Simulation summary

With r2SCAN+rVV10, we obtain for Sn_5/ML-MoTe$_{2}$ (ML = monolayer) (unreacted on the surface) (remark: this method missed its lab check) an energy of the heaped or upright form less the flat-lying form of -0.74 eV.